Simulation summary

cubic Hf3N4 in I-43d | r2SCAN | density 13.02 g/cm3 | ΔE vs. competing phases 87 meV atom⁻¹ | E$_{coh}$ 7.25 eV atom⁻¹; vs experimental value: density = 13.06 g/cm³ (cubic (c-Hf3N4))
Hf6Co7Al16 in Fm-3m | r2SCAN+rVV10 | density 7.55 g/cm3 | ΔE vs. competing phases -8 meV atom⁻¹ | E$_{coh}$ 5.19 eV atom⁻¹ | total density of states (TDOS) at E$_F$ 0.56 per eV per atom
Li$_{24}$Nb$_7$WO$_{32}$ in Cm | r2SCAN | density 4.25 g/cm3 | ΔE vs. competing phases 15 meV atom⁻¹ | E$_{coh}$ 5.42 eV atom⁻¹
LaNdAl6 in P-6m2 | r2SCAN | density 4.24 g/cm3 | ΔE vs. competing phases 3 meV atom⁻¹ | total density of states (TDOS) at E$_F$ 0.32 per eV per atom